Computed values

## BeZnO2 [Pna21, No. 33]
r2SCAN results
formation energy per atom: -2.27 eV/atom

## Rb3Ag [C2/m]
r2SCAN results
formation energy per atom: 0.04 eV/atom

## Fe3GaGeTe3 [R3m]
r2SCAN results
formation energy per atom: -0.16 eV/atom

## GaFe2Mo3N [Fd-3m, No. 227]
r2SCAN results
formation energy per atom: -0.27 eV/atom

## Ag4ZnP12 [P21/c]
r2SCAN results
formation energy per atom: -0.08 eV/atom

## AlFeF5 [Immm, No. 71]
r2SCAN+U results
formation energy per atom: -3.29 eV/atom

## Al2Co4O9 [P-3c1, No. 165]
r2SCAN results
formation energy per atom: -1.97 eV/atom

## Mg5OS4 [R-3m, No. 166]
r2SCAN+rVV10 results
formation energy per atom: -1.82 eV/atom

## KOH [Cmc21, No. 36]
r2SCAN+rVV10 results
formation energy per atom: -1.48 eV/atom
experimental value: KOH (P21/m): formation enthalpy -425.85 kJ/mol, or -1.4712 eV/atom (298 K)

## HgRb2SiTe4 [C2, No. 5]
r2SCAN+rVV10 results
formation energy per atom: -0.62 eV/atom

## ZnTeSe2 [I-43m, No. 217]
r2SCAN results
formation energy per atom: -0.32 eV/atom

## Ga13O2N11 [I-4m2, No. 119]
PBEsol results
formation energy per atom: -0.63 eV/atom

## In2SrAsP [P21/m, No. 11]
r2SCAN+rVV10 results
formation energy per atom: -0.75 eV/atom

## V3Hf2Si [P63/mmc, No. 194], NSP calculation
r2SCAN results
formation energy per atom: -0.32 eV/atom

## GeSi7C8 [P3m1]
HSE06 results
formation energy per atom: -0.19 eV/atom

## Y4SiSe3 [Pm-3m, No. 221]
r2SCAN results
formation energy per atom: -1.81 eV/atom